We ran rev-vdW-DF2 on a bilayer heterojunction with a ZrS2 top layer and a polar CuInP2Se6 bottom layer (cells: √3×√3 on 1×1, rotation: 30°, strained to fit: polar layer, its dipole: toward ZrS2, its contact side: with Cu) (remark: not checked against measurements; rough, as the gap is nearly or fully closed) and found that its VB offset (positive when the ZrS2 edge lies above the polar layer's) is -0.981 eV, its valence band maximum of ZrS2 relative to the vacuum level below the polar layer is -6.741 eV, its E_CBM(ZrS2) − E_CBM(polar layer) is -0.863 eV and its lowest conduction-band energy of ZrS2 referred to the vacuum on the polar-layer side of the heterostructure is -5.615 eV.
When 1L InTe (GaSe type) on polar 1L Ga2Se3 (α-In2Se3 type) (√3×√3 on 2×2 cells, rotated by 30°, the polar layer strained to fit, the polar layer's dipole towards GaSe-type InTe, which lies on its fourfold side) is calculated with HSE06 on r2SCAN+rVV10 geometries (remark: not checked against measurements), the valence band offset (GaSe-type InTe's edge minus the polar layer's) is -0.645 eV, the valence band edge of GaSe-type InTe relative to the vacuum below the polar layer is -7.143 eV, the conduction band offset (GaSe-type InTe's edge minus the polar layer's) is -0.298 eV and the conduction band edge of GaSe-type InTe relative to the vacuum below the polar layer is -4.968 eV.
When a vertical heterostructure of one SnS2 monolayer on one polar α-In2Se3-type In2Te3 monolayer (commensurate 2×2/√3×√3 heterobilayer, twist angle 30°, strain applied to the polar layer, whose dipole points away from SnS2 on its 6-fold coordinated face) is calculated with optB86b-vdW (remark: not checked against measurements; rough, as the gap is nearly or fully closed), the VB offset (positive when the SnS2 edge lies above the polar layer's) is -1.378 eV, the valence band maximum of SnS2 relative to the vacuum level below the polar layer is -5.932 eV, the E_CBM(SnS2) − E_CBM(polar layer) is -0.463 eV and the lowest conduction-band energy of SnS2 referred to the vacuum on the polar-layer side of the heterostructure is -4.475 eV.